DFT results

A (11-20) film of SrGaAl (about 11 Å thick) was studied in AM05, where its density of states within about 0.2 eV of the Fermi energy equals 0.894 states/eV per atom. Within LDA, a (11-20) slab of B4N2PAs (P3m1, #156) (4.4 Å film) is found to have a density of states within about 0.2 eV of the Fermi energy of 0.111 states/eV per atom.